Simulation summary

monoclinic Ru5PtAl6 (space group C2/m) was studied in SG4, where its heat of formation equals -0.74 eV/atom.